Computed values

Task: estimate the optB88-vdW//rev-vdW-DF2 result for the Al(CH$_{3}$)$_{3}$ adsorbate on the NiAl(110) slab with mixed Al–Ni termination and a pre-existing adlayer of 8.5 CO units per nm² (supercell area of 0.94 nm²) (remark: a rough estimate, and no saddle).
Answer: energy to press the molecule through the layer, relative to the gas 1.03 eV

Q: What does r2SCAN+rVV10//rev-vdW-DF2 give for Ru(tmm)(CO)3 adsorbed on Ru(0001) precovered with 3.1 tmm per nm² (1.59 nm² cell, tmm: trimethylenemethane) (remark: a rough estimate, and no saddle; the path's top lies elsewhere)?
A: The energy to press the molecule through the layer, relative to the gas is 0.47 eV.

Q: What does r2SCAN+rVV10//rev-vdW-DF2 give for Mo((CH3)3CN)2(N(CH3)2)2 adsorbed on Mo(110) precovered with 3.4 N(CH3)2 per nm² (1.75 nm² cell) (remark: a rough estimate, and no saddle)?
A: The energy to press the molecule through the layer, relative to the gas is 0.30 eV.

Q: What does RPBE//rev-vdW-DF2 give for SiH$_{4}$/Ir(111) with 3.1 acac nm⁻² preadsorbed (1.61 nm² cell, acac: acetylacetonate) (remark: the layer has a lower arrangement that the search missed; the search may have missed a lower arrangement of the layer; a rough estimate, and no saddle)?
A: The energy to press the molecule through the layer, relative to the gas is 0.59 eV.

Q: What does rev-vdW-DF2 give for Si$_{2}$H$_{6}$ on Si-terminated C54 TiSi$_{2}$(111) with preadsorbed CH$_{3}$CH(CH$_{3}$)O (4.4 nm⁻²) (supercell area of 1.36 nm²) (remark: the search may have missed a lower arrangement of the layer; a rough estimate, and no saddle)?
A: The energy to press the molecule through the layer, relative to the gas is 0.30 eV.